DFT results

formula & space group & case & theory & result \\
\hline
PtTe & R-3m & - & r2SCAN+D3(BJ) & N(E) within ~0.4 eV of EF 0.431 states/eV per atom \\
Br2HLa & P6_3/mmc & neutral H vacancy (VH), 32-atom cell & TPSSh & calculated largest spacing between adjacent energy levels near the Fermi level 2.856 eV; calculated HOMO-LUMO energy gap ΔEHL 1.300 eV; net spin magnetic moment per cell 1 μB; maximum local spin moment 0.123 μB \\